1. Ru substituting for one Ni atom at a depth of 1.4 Å in Al-terminated NiAl(100): rev-vdW-DF2 (remark: this method missed its lab check on pure metals) energy change on moving the impurity to this site from an equivalent site 4.3 Å below the surface -0.24 eV
2. Ti in P63/mmc, Sn on Ti's site at the top of the slip by 1/3[-12-10] on (10-10): r2SCAN (remark: not checked against measurements; this method probably overstates the magnetism) segregation energy at the site closest to the fault plane (negative = bound) -0.086 eV, E_seg at the most stable site near the fault, negative for binding -0.296 eV
3. Hf in P63/mmc, no. 194, Pt_Hf at the (0001) I2 stacking fault: r2SCAN (remark: not checked against measurements; a lower structure may be missing) segregation energy at the site closest to the fault plane (negative = bound) -0.245 eV, E_seg at the most stable site near the fault, negative for binding -0.292 eV
4. Ir_Si in IrSi(011) (Si termination, depth 2.7 Å), b < a < c setting: rev-vdW-DF2 (remark: this method missed its lab check on pure metals; a whole plane shifted sideways, so it may depend on the slab's size; reference state: a whole plane shifted sideways, so it may depend on the slab's size) energy change on moving the impurity to this site from an equivalent site 4.5 Å below the surface 0.38 eV
5. AlP in F-43m, no. 216, interstitial lithium at an intrinsic stacking fault on the (111) plane, defect charge of +1: PBEsol on rescaled r2SCAN geometries (VASP) (remark: not checked against measurements; uncertain by about 0.005 eV from the potential step across the fault) minimum segregation energy over sites in the planar fault, for the side of the polar fault on which the defect has the lower energy, negative if bound to the fault 0.058 eV, minimum segregation energy over sites near the planar fault, for the side of the polar fault on which the defect has the lower energy, negative if bound to the fault -0.001 eV
6. ZrN in Fm-3m, Cu on Zr's site at the coherent twin boundary through the cations on (111): r2SCAN (remark: not checked against measurements; the reference site may not be converged; a lower structure may be missing) segregation energy at the site closest to the fault plane (negative = bound) 0.766 eV, E_seg at the most stable site near the fault, negative for binding 0.075 eV, Δγ per 1% of sites (dilute random solution estimate) 15.1 mJ/m²
7. CoSi(100) slab with one Pd atom substituted at the Co site 0.9 Å below its Co/Si-terminated surface: BEEF-vdW on rescaled rev-vdW-DF2 geometries (remark: the same calculation in rev-vdW-DF2 missed its lab check on pure metals) energy change on moving the impurity to this site from an equivalent site 4.3 Å below the surface -0.64 eV
8. single cobalt atom substituted into the ruthenium lattice 0.7 Å beneath the (10-10) face: r2SCAN+rVV10 on rescaled rev-vdW-DF2 geometries (remark: the same calculation in rev-vdW-DF2 missed its lab check on pure metals; its moment differs between functionals, so its structure may too; reference state: its moment differs between functionals, so its structure may too; reference state: a lower magnetic state may have been missed) energy change on moving the impurity to this site from an equivalent site 4.6 Å below the surface -0.41 eV